Task: estimate the r2SCAN result for BiZr5 in P-62m.
Answer: shear elastic modulus 26 GPa and elastic modulus (E) 72 GPa

Q: What does the study of adsorption in HSE06+D4 (starting from r2SCAN's structures) give for GaHf4C2(130) in Cmcm?
A: The HSE06-D4 E_ad of H is -1.54 eV, the HSE06-D4 E_ad of Cl is -3.01 eV and the HSE06+D4 adsorption energy difference (H minus Cl) is 1.47 eV.

Task: estimate the a search for surface states (r2SCAN) result for CuLaSe2 in P2_1/c.
Answer: theoretical extent of unoccupied surface states into the band gap 0.00 eV, theoretical band gap narrowing due to occupied surface states 0.02 eV and theoretical part of the energy gap E_g taken up by surface states 0.02 eV

Task: estimate the r2SCANh result for Al3Ga28TlO48 in P1.
Answer: theoretical E_gap 3.87 eV

Q: What does r2SCANh give for VSn4Sr23O32 in Cmmm?
A: The mean atomic volume is 17.0 Å^3/atom.

Q: What does r2SCAN+U give for MnNiAg2O4 in P2/c?
A: The formation enthalpy is -1.17 eV/atom.

Task: estimate the DD-r2SCANH with spin-orbit coupling result for dolomite-type BaTiB2O6.
Answer: energy by which the lowest direct gap exceeds the band gap with the DD-r2SCANH functional 0.02 eV

Q: What does an estimate of Ce³⁺'s light (r2SCAN+U ΔSCF and a learned potential's force constants, scaled to measurement) give for LuBa2SbO6 in Fm-3m?
A: The predicted energy of the 5d–4f luminescence of Ce³⁺ is 3.00 eV.